First-principles data

TlScO2 (space group P63/mmc); DFT-r2SCAN; calculated band gap 1.3 eV
AgRhS₂ (space group R-3m, #166); DFT-HSE06; calculated band gap 1.6 eV